Computed values

one water molecule incorporated either molecularly or dissociatively (two OH) in amorphous InGaO of composition In:Ga = 1:5 (at a site beside a void where it rests at charge 0 as two hydroxyls, with O bonded to Ga at 1.94 Å, In at 2.18 Å, In at 2.62 Å, and O bonded to Ga at 2.06 Å, In at 2.15 Å) was studied in DFT (r2SCAN) (remark: a learned potential made the glass; not checked against measurements, and a related check on crystals missed; one site in one model; includes a lasting rearrangement of the glass), where its total energy of the two-hydroxyl configuration minus that of the molecular configuration equals -0.28 eV.